Calculated properties

r²SCAN+rVV10 gives a random alloy of Pt0.619Ir0.381S2 (space group P-3m1) a volume of 17.5 Å³ per atom.
HSE06 hybrid DFT predicts that substitutional Zr on the Sc site in scandium carbodiimide (space group No. 167) (remark: further charges may be stable) has a transition level above valence band (+1/-1) of 3.80 eV, a transition level below conduction band (+1/-1) of 0.86 eV, a transition level above valence band (-1/-2) of 4.50 eV and a transition level below conduction band (-1/-2) of 0.16 eV.
r2SCAN meta-GGA gives a random alloy of Zr0.486Po0.514O2 (space group Fm-3m) (remark: The cell didn't keep the structure that is given, since its atoms moved up to 0.9 Å from their sites, so its values are those of a distorted form) a volume of 12.9 Å³ per atom.
HSE06 hybrid DFT predicts that the (110) surface plane of Ag2GeTe3 (space group No. 36) (GeTe2-terminated, with Ag beneath, from the bulk band edges) has an ionization potential of 5.32 eV.
r²SCAN+rVV10 predicts that a random alloy of CuxAg1−xGaTe2 (x = 0.65) (space group No. 122) has a formation energy of -0.31 eV per atom.
r²SCAN with HSE06 band edges gives C on O's site in quartz-type BAsO4 (space group P3121) (site 6c at 0.13 0.72 0.29) (remark: further charges may be stable) a transition level above valence band (+2/0) of 2.67 eV, a transition level below conduction band (+2/0) of 3.90 eV, a transition level above valence band (0/-1) of 4.47 eV, a transition level below conduction band (0/-1) of 2.09 eV, a transition level above valence band (-1/-2) of 5.11 eV and a transition level below conduction band (-1/-2) of 1.46 eV.
r2SCAN meta-GGA predicts that the (110) surface of HfTaFe4 (space group F-43m) (ending in half a plane of Fe over HfTaFe2) has a moment within spheres of topmost atoms (Fe) of 2.84 μB, a moment within spheres of topmost atoms (Hf) of 0.45 μB and a moment within spheres of topmost atoms (Ta) of 0.77 μB.
r2SCAN meta-GGA gives the (011) surface plane of TaVO5 (space group No. 62) (O-terminated, with half a plane of O and V beneath) a surface energy of 0.74 J/m².
r2SCAN meta-GGA predicts that the (111) surface of HgWO4 (space group C2/c) (ending in O over O and O) has a tensile surface stress averaged over directions of 1.0 N/m.
r2SCAN meta-GGA predicts that the (001) surface plane of florenskyite (TiFeP) (Ti-terminated, with P beneath) has a tensile surface stress averaged over directions of 1.6 N/m.
r²SCAN with HSE06 band edges gives Pm on Ga's site in GaAlO3 (space group R32) (in the growth that favours it most) (remark: further charges may be stable) a formation energy with Fermi level in mid gap of 2.94 eV.
r2SCAN meta-GGA predicts that BiMn(AsO4)2 (space group No. 44) has a calculated band gap of 0.00 eV.